{"formula": "Cl:CdS in the wurtzite (P6₃mc) phase at [Cl] = 1.2×10²¹ cm⁻³ (6.25% of the S sites)", "case": "periodically repeated neutral impurity, at the pure host's r2SCAN+rVV10 lattice constants, SOC not included", "xc": "HSE06 on r2SCAN geometries", "remark": "not checked against measurements", "valence-band shift ΔE_v relative to the undoped crystal, aligned at the host cores [eV]": -0.054, "spectral weight P_Km(k) of the valence band edge state [%]": 86, "projection of the VBM state onto Cl [%]": 0.3, "E_C(doped) − E_C(undoped) with the host cores aligned [eV]": -0.257, "Bloch character retained by the conduction band edge [%]": 98, "Cl contribution to the conduction band minimum [%]": 2.4}